DFT results

- cubic AuAgSb (space group F$\bar{4}$3m), neutral interstitial carbon atom, cell size N$_{atoms}$ = 24: hybrid DFT (HSE06) density of states within about 0.4 eV of the Fermi energy 0.308 states/eV per atom
- (110) orthorhombic InGa$_{2}$As$_{3}$ surface (space group C222$_{1}$), slab thickness = 11.0 Å: HISS theoretical electronic band gap 1.54 eV
- monoclinic TaWCo$_{3}$ (space group Cc): rev-vdW-DF2 density of states within about 0.4 eV of the Fermi energy 0.873 states/eV per atom
- Al2AsSb (space group Pm), In substituting for Al (site 1 of 6), 1 in 12: DFT (PBEsol) substitution energy E$_{sub}$ 0.40 eV